Calculated properties

pristine W(100), one impact of a neutral 8 eV He atom, incidence along the surface normal, impact parameter 0.81 Å with respect to first-layer W and 1.67 Å with respect to W at 1.5 Å depth, surface temperature 0 K, depth counted downward from the top host atom / r2SCAN molecular dynamics (remark: one trajectory, not a mean) / gain in potential energy (at 0.7 fs) 0.02 eV / gain in potential energy (at 4 fs) 0.08 eV / gain in potential energy (at 7.3 fs) 0.23 eV / gain in potential energy (at 10.7 fs) 1.14 eV / gain in potential energy (at 14.6 fs) 5.77 eV / gain in potential energy (at 15.3 fs) 5.29 eV
Si(100)-(2×1), with one H on each dimer atom, then modified (H replaced by F: 0.8 per nm²), recoil ejection of F from the surface, kick along the outward normal to the F atom, which has 1 F-Si bond to the surface and is outermost, 1.18 nm² cell at 0 K, one trajectory after a recoil of 6.766 eV / r2SCAN molecular dynamics / gain in potential energy (at 6.78 fs) 1.53 eV / gain in potential energy (at 14.87 fs) 3.15 eV / gain in potential energy (at 23.87 fs) 4.23 eV / gain in potential energy (at 35.87 fs) 5.06 eV / gain in potential energy (at 49.37 fs) 5.51 eV / gain in potential energy (at 65.87 fs) 5.60 eV
graphite (0001) substrate, one impact of a neutral 36 eV Ar atom, incident along the normal, aimed at a point 0.1 Å from the highest C atom, on a line that passes 0.10 Å from C at the top and 1.36 Å from C at the top, slab at 0 K, depths below the host's highest atom, negative above it / r2SCAN molecular dynamics (remark: one trajectory, not a mean) / gain in potential energy (at 1 fs) -0.03 eV / gain in potential energy (at 5.9 fs) 0.20 eV / gain in potential energy (at 10.9 fs) 2.27 eV / gain in potential energy (at 16.2 fs) 10.60 eV / gain in potential energy (at 21.7 fs) 18.37 eV / gain in potential energy (at 24.6 fs) 18.36 eV
pristine Pt(111), one impact of a neutral 6.8 eV Xe atom, incidence angle 45° from the surface normal, impact parameters 1.31 and 1.61 Å to two top-layer Pt atoms, slab at 0 K, depth measured from the topmost host atom, positive inward / r2SCAN molecular dynamics (remark: one trajectory, not a mean) / gain in potential energy (at 1.3 fs) -0.07 eV / gain in potential energy (at 24 fs) -0.11 eV / gain in potential energy (at 44.4 fs) -0.12 eV / gain in potential energy (at 64.8 fs) 0.02 eV / gain in potential energy (at 85.7 fs) 0.65 eV / gain in potential energy (at 108.4 fs) 1.82 eV
clean monoclinic HfO2(-111) surface, one impact of a neutral 25 eV Ar atom, incident along the normal, aimed at a point 0.1 Å from the middle of the widest gap between the top atoms, on a line that passes 0.30 Å from O 2.0 Å below the top and 1.78 Å from Hf 1.5 Å below the top, slab at 0 K, depths below the host's highest atom, negative above it / r2SCAN molecular dynamics (remark: one trajectory, not a mean) / gain in potential energy (at 1.2 fs) -0.04 eV / gain in potential energy (at 7.1 fs) 0.00 eV / gain in potential energy (at 13 fs) 0.37 eV / gain in potential energy (at 19 fs) 1.70 eV / gain in potential energy (at 25.4 fs) 5.70 eV / gain in potential energy (at 33.2 fs) 13.88 eV
β-Si3N4(0001) with 6.0 F and 6.0 NH per nm², recoil ejection of SiF from the surface, kick 25° from the outward normal at a random open azimuth to the group SiF as a whole, which has 3 Si-N bonds to the surface and whose Si lies 1.28 Å below the highest atom, 1.50 nm² cell at 0 K, one trajectory after a recoil of 21.89 eV / r2SCAN molecular dynamics / gain in potential energy (at 69.57 fs) 14.67 eV / gain in potential energy (at 92.06 fs) 15.80 eV / gain in potential energy (at 125.03 fs) 15.46 eV
rearranged form of amorphous SiO2 with F, one impact of a neutral 35 eV Ar atom, incident along the normal, aimed at a point 0.1 Å from the middle of the widest gap between the top atoms, on a line that passes 1.84 Å from F 0.5 Å below the top and 1.56 Å from O 1.2 Å below the top, slab at 0 K, depths below the host's highest atom, negative above it / r2SCAN molecular dynamics (remark: the total energy wasn't well conserved; one trajectory, not a mean; a learned potential made the glass) / gain in potential energy (at 33 fs) 3.96 eV / gain in potential energy (at 38.9 fs) 7.89 eV / gain in potential energy (at 48.6 fs) 17.02 eV / gain in potential energy (at 76.9 fs) 20.07 eV / gain in potential energy (at 207.7 fs) 17.91 eV / gain in potential energy (at 318.2 fs) 14.34 eV
pristine Cu(111), one impact of a neutral 5 eV H atom, incidence: normal, impact parameters: 0.71 Å and 1.90 Å (two first-layer Cu atoms), slab temperature: 0 K, depth origin: topmost host atom, positive downward / r2SCAN molecular dynamics (remark: the total energy wasn't well conserved; one trajectory, not a mean; leaves out the loss to the electrons, which may be larger) / gain in potential energy (at 59.7 fs) 0.28 eV